Computed values

Crystal & Space group & System & Theory & E_surf [J/m^2] \\
\hline
monoclinic Hf2CuGa3 & Cm & (111)-oriented surface & DFT (r2SCAN) & 1.57 \\
cubic Ta3Zn2N & P4132 & (211)-oriented surface & DFT (r2SCAN) & 2.71 \\